SiBr4(ads) on a-HfO2, OH site density 6.7 /nm², coverage 0.84 per nm², reacted: split into SiBr3 (on O) and Br (on Hf), 1 Br-Si bond opened
functional: RPBE-D3//r2SCAN+rVV10
remark: not checked against measurements; one small patch, and a learned potential made the glass; other products may be lower
reactive adsorption energy relative to the gas-phase molecule (negative = exothermic): -2.06 eV

AsH3 adsorbed on the clean Co(0001) surface, coverage 1.19 per nm², reacted: split into As (on Co) and 3 × H (on Co), 3 As-H bonds opened
functional: r2SCAN+rVV10
remark: this method missed its lab check; other products may be lower
reactive adsorption energy relative to the gas-phase molecule (negative = exothermic): -3.52 eV

SiMe3(NMe2) adsorbed on bare cubic TaN(100), distorted, coverage 0.65 per nm², reacted: split into SiC3H9 (on N) and C2H6N (on Ta), 1 Si-N bond opened
functional: vdW-DF2
remark: the same calculation in r2SCAN+rVV10 missed its lab check; the thin slab distorts; the surface is metastable, as it has a lower form; other products may be lower
reactive adsorption energy relative to the gas-phase molecule (negative = exothermic): -1.01 eV

butanal adsorbed on Si(100)-(2×1), with one OH and one H on each dimer, and every OH on the same side of the row, coverage 0.85 per nm², reacted: its O on 1 Si, 1 of its C on 1 Si, inserted into a surface bond, and in the surface 1 Si-Si bond opened
functional: RPBE-D3//r2SCAN+rVV10
remark: not checked against measurements; other products may be lower
reactive adsorption energy relative to the gas-phase molecule (negative = exothermic): -1.38 eV